Compound & Symmetry & System & Theory & Remark & Calculated largest gap near EF [eV] & Calculated E_gap (HOMO-LUMO) [eV] \\
\hline
Al6P5As & #156 & neutral vacant P site (site 2 of 5), 36 atoms per supercell & PBEsol & doubtful: the moment doesn't fit the electron count, so bands are partly filled on this k-mesh & 0.410 & 0.000 \\